Simulation summary

Compound, Space group, System, Theory, Result, observed
tetragonal Co2Cu3Ni3, P4mm, -, DFT (PBEsol), lattice parameter along the a axis 2.471 angstrom; cell parameter along the c axis 14.04 angstrom; crystal density 9.382 g/cc; average nearest-neighbor distance 2.442 angstrom; shortest bond length from Ni to its first coordination sphere 2.433 angstrom; longest Ni–neighbour distance in the first coordination sphere 2.493 angstrom, -
tetragonal O3SrTi, P4/mbm, in the unit cell of SrHfO3, DFT (LDA), electron band mass 0.59 m₀, "O3SrTi (phase not stated): electron mass = 5 m_e (1.4e+20 carriers per cm³, 0.3 to 4 K, density-of-states, all ellipsoids, n-type, electronic heat capacity)"
Sr2VSbO6, P4/mmm, -, DFT (PBE), electronic density of states near the Fermi level (within about 0.2 eV) 0.218 states/eV per atom; near-EF spin polarization 90.41 %; largest atomic spin magnetic moment 1.734 μ_B, -
Ag9In2Sn, P-3m1, -, LDA (VWN), electronic density of states near the Fermi level (within about 0.4 eV) 0.301 states/eV per atom, -
monoclinic F10FeGa2Mn, C2/m, -, DFT (PBE), magnetic moment per atom 0.64 μB/atom, -
orthorhombic FeO4V, F222, in the unit cell of FeNbO4, DFT (PBE), average nearest-neighbor distance 1.941 angstrom; average V-site bond length (6 nearest neighbors) 1.939 angstrom, -
RuW7, Im-3m, -0.8% uniaxial strain along [111], DFT (PBEsol), mean atomic volume 15.4 Å³/atom, -
orthorhombic CoNaO2, Pmmn, +2% [001] uniaxial strain, DFT (PBE), mean atomic volume 10.8 Å³/atom, -